## Ge4N4SO (Cm)
HSE06+BSE results
index of refraction at 589 nm (excitons included): 2.217

## As2Ga5N3 (No. 5)
DFT (PBEsol) results
formation energy from the elements: -0.3 eV per atom